Calculated properties

| Formula | Symmetry | Case | Method | Result |
|---|---|---|---|---|
| AlCoVTi | - | (110) slab, ~8 Å thick, outermost Al replaced by Zn | GGA-PBEsol | mean distance to the nearest neighbour 2.387 Å; height between the outermost atoms 7.818 Å; distance from a replaced site to the nearest atom of the rest of the film 2.527 Å |
| (111)-oriented Co$_6$Ta$_2$B surface | Fm-3m | thickness t = 16.9 Å | GGA-PBEsol | mean distance to the nearest neighbour 2.048 Å; distance between the film's outermost nuclei 14.81 Å; shortest distance between two atoms 1.887 Å |
| AuPS$_2$ | Pm | 2D sheet, 3L | HSE06+D3 | mean distance to the nearest neighbour 2.102 Å; height between the outermost atoms 13.34 Å; mean spacing of the layers 5.207 Å |
| MoIr | P4/mmm | (110) surface, 9.7 Å film | r2SCAN meta-GGA | mean distance to the nearest neighbour 2.673 Å; distance between the film's outermost nuclei 7.585 Å; shortest distance between two atoms 2.643 Å |
| In$_3$PdIr$_2$Mg$_3$ | - | (10-10) slab, ~13 Å thick, indexed on the ordered crystal's axes, outermost In replaced by Al | GGA-PBEsol | mean distance to the nearest neighbour 2.619 Å; height between the outermost atoms 11.74 Å; distance from a replaced site to the nearest atom of the rest of the film 2.384 Å |
| (11-20)-oriented SnZr$_4$PN$_2$ surface | P-6m2 | thickness t = 5.0 Å | r2SCAN meta-GGA | mean distance to the nearest neighbour 2.327 Å; distance between the film's outermost nuclei 4.003 Å; shortest distance between two atoms 2.094 Å |
| (11-20)-oriented AcCsTe$_2$ surface | R-3m | thickness t = 4.8 Å | HSE06 hybrid DFT | mean distance to the nearest neighbour 3.341 Å; distance between the film's outermost nuclei 2.795 Å; shortest distance between two atoms 3.168 Å |
| (11-20)-oriented Rh$_4$YMgSb$_2$ surface | R-3m | thickness t = 4.4 Å | r2SCAN meta-GGA | mean distance to the nearest neighbour 2.616 Å; distance between the film's outermost nuclei 2.785 Å; shortest distance between two atoms 2.572 Å |
| (010)-oriented PtRhGe$_2$ surface | Pmn2$_1$ | thickness t = 5.5 Å | r2SCAN meta-GGA | mean distance to the nearest neighbour 2.432 Å; distance between the film's outermost nuclei 4.721 Å; shortest distance between two atoms 2.401 Å |
| W2B3 | Imm2 | (010) surface, 12.3 Å film | r2SCAN meta-GGA | mean distance to the nearest neighbour 1.964 Å; distance between the film's outermost nuclei 10.99 Å; shortest distance between two atoms 1.697 Å |
| (110)-oriented Pd$_4$Pt$_5$Ru surface | P4/mmm | thickness t = 7.7 Å | r2SCAN meta-GGA | mean distance to the nearest neighbour 2.678 Å; distance between the film's outermost nuclei 5.924 Å; shortest distance between two atoms 2.575 Å |
| V5W2Cr | I4/mmm | (100) surface, 6.3 Å film | r2SCAN meta-GGA | mean distance to the nearest neighbour 2.540 Å; distance between the film's outermost nuclei 4.249 Å; shortest distance between two atoms 2.446 Å |
| LuSn2 | Cmcm | (001) surface, 10.6 Å film | r2SCAN meta-GGA | mean distance to the nearest neighbour 3.007 Å; distance between the film's outermost nuclei 8.950 Å; shortest distance between two atoms 2.895 Å |
| ScTe2 | Immm | (100) surface, 11.7 Å film | GGA-PBEsol | mean distance to the nearest neighbour 2.824 Å; distance between the film's outermost nuclei 10.31 Å; shortest distance between two atoms 2.672 Å |
| protactinium tetrachloride (PaCl$_4$) | I4$_1$/amd | (001)-oriented surface, thickness t = 11.2 Å | GGA-PBEsol | mean distance to the nearest neighbour 2.633 Å; distance between the film's outermost nuclei 10.29 Å; shortest distance between two atoms 2.499 Å |
| Ra2Sn | Fm-3m | (110) surface, 9.0 Å film | r2SCAN meta-GGA | mean distance to the nearest neighbour 3.680 Å; distance between the film's outermost nuclei 6.054 Å; shortest distance between two atoms 3.660 Å |
| (010)-oriented RhTiCoSe$_4$ surface | Cm | thickness t = 7.0 Å | r2SCAN meta-GGA | mean distance to the nearest neighbour 2.405 Å; distance between the film's outermost nuclei 5.981 Å; shortest distance between two atoms 2.370 Å |
| (110)-oriented Ga$_4$RhSc$_5$ surface | P4/mmm | thickness t = 9.3 Å | r2SCAN meta-GGA | mean distance to the nearest neighbour 2.820 Å; distance between the film's outermost nuclei 7.300 Å; shortest distance between two atoms 2.585 Å |
| platinum diselenide (PtSe$_2$) | R-3m | 2D sheet, number of layers: 1 | HSE06+D3 | mean distance to the nearest neighbour 2.494 Å; height between the outermost atoms 2.620 Å; lattice constant a 3.676 Å |
| (100)-oriented CuIr$_2$Ta surface | I4/mmm | thickness t = 4.0 Å | r2SCAN meta-GGA | mean distance to the nearest neighbour 2.609 Å; distance between the film's outermost nuclei 2.230 Å; shortest distance between two atoms 2.588 Å |
| (001)-oriented Al$_2$CoRu$_2$ surface | I4/mmm | thickness t = 21.1 Å | GGA-PBEsol | mean distance to the nearest neighbour 2.509 Å; distance between the film's outermost nuclei 19.29 Å; shortest distance between two atoms 2.469 Å |
| (100)-oriented Th$_2$NSbO surface | I-4m2 | thickness t = 8.0 Å | GGA-PBEsol | mean distance to the nearest neighbour 2.438 Å; distance between the film's outermost nuclei 6.164 Å; shortest distance between two atoms 2.158 Å |
| TaNbN | P-3m1 | (11-20) surface, 9.3 Å film | r2SCAN meta-GGA | mean distance to the nearest neighbour 2.108 Å; distance between the film's outermost nuclei 7.760 Å; shortest distance between two atoms 2.043 Å |
| (101)-oriented WTi$_4$Ge$_3$ surface | I4/mcm | thickness t = 4.5 Å | r2SCAN meta-GGA | mean distance to the nearest neighbour 2.551 Å; distance between the film's outermost nuclei 2.958 Å; shortest distance between two atoms 2.471 Å |
| cadmium metagermanate (CdGeO$_3$) | C2/c | (001)-oriented surface, thickness t = 10.5 Å | r2SCAN meta-GGA | mean distance to the nearest neighbour 1.833 Å; distance between the film's outermost nuclei 9.547 Å; shortest distance between two atoms 1.706 Å |
| Ga2Al3N5 | I4/mmm | (001) surface, 10.3 Å film | HSE06 hybrid DFT | mean distance to the nearest neighbour 2.038 Å; distance between the film's outermost nuclei 8.364 Å; shortest distance between two atoms 2.012 Å |
| (010)-oriented Co$_3$Si surface | Cmcm | thickness t = 11.0 Å | r2SCAN meta-GGA | mean distance to the nearest neighbour 2.338 Å; distance between the film's outermost nuclei 9.499 Å; shortest distance between two atoms 2.308 Å |
| MgZr4Zn | P4/mmm | (110) surface, 6.6 Å film | GGA-PBEsol | mean distance to the nearest neighbour 2.887 Å; distance between the film's outermost nuclei 4.707 Å; shortest distance between two atoms 2.767 Å |
| Ba2SrCa | R3m | (11-20) surface, 8.3 Å film | r2SCAN meta-GGA | mean distance to the nearest neighbour 4.155 Å; distance between the film's outermost nuclei 7.117 Å; shortest distance between two atoms 3.948 Å |
| (110)-oriented ZnCo$_2$Ge surface | P4/mmm | thickness t = 6.0 Å | r2SCAN meta-GGA | mean distance to the nearest neighbour 2.390 Å; distance between the film's outermost nuclei 4.435 Å; shortest distance between two atoms 2.306 Å |
| (001)-oriented VCoO$_4$ surface | C2/m | thickness t = 5.9 Å | r2SCAN meta-GGA | mean distance to the nearest neighbour 1.763 Å; distance between the film's outermost nuclei 4.635 Å; shortest distance between two atoms 1.621 Å |
| (010)-oriented ZnInScSe$_3$ surface | P2$_1$/m | thickness t = 7.8 Å | r2SCAN meta-GGA | mean distance to the nearest neighbour 2.536 Å; distance between the film's outermost nuclei 6.600 Å; shortest distance between two atoms 2.311 Å |